Simulation summary

| Crystal | Space group | Case | Method | Remark | Result |
|---|---|---|---|---|---|
| ZnIr2V | No. 123 | biaxial ε_∥ = -2%, (001) plane | PET-OMat-S (machine-learned potential) | - | volume 13.8 Å³/atom |
| WVSe3Te | No. 156 | lattice fixed to that of TaWSe3Te | HSE06+D3(BJ) | doubtful | calculated band gap 0.38 eV |
| Na2SrSiS3Se | No. 8 | - | r²SCAN | - | volume 23.1 Å³/atom |
| CrAu5 | Pmmm | - | r²SCAN+rVV10 | - | density of states within about 0.4 eV of the Fermi level 0.312 states/eV per atom; largest spin moment on one atom 3.926 μB |
| SnTi2S6 | C2/m | on the lattice of SnTi2Se6 | r²SCAN+rVV10 | - | lowest optical phonon at the zone centre (negative if imaginary) 19.71 cm⁻¹ |
| Cd2MgS3 | No. 156 | - | PET-OMAD-S (machine-learned potential) | without LO-TO splitting | highest zone-center phonon 365 cm-1 |
| CuMoFr2I6 | No. 225 | - | r²SCAN | not the ground state; without LO-TO splitting | highest zone-center phonon 161 cm-1 |
| L12 TaRh3 | Pm-3m | +2.4% uniaxial strain along [001], other dimensions held | HSE | - | lowest optical phonon at the zone centre (negative if imaginary) 109.5 cm⁻¹ |
| CaSnO3 | C2/m | - | r²SCAN+rVV10 | - | mean distance from the Ca site to its 3 nearest neighbours 2.244 Å |
| CsPbBr3 | Cmcm | +3.6% biaxial strain in the (010) plane | GGA-PBEsol | - | calculated smallest direct gap 2.569 eV |
| PdKNaC2 | No. 156 | - | r²SCAN | - | lowest optical phonon at the zone centre (negative if imaginary) 64.17 cm⁻¹ |
| Pd3Sc2Mg | No. 123 | - | PET-OMat-S (machine-learned potential) | - | volume 17.6 Å³/atom |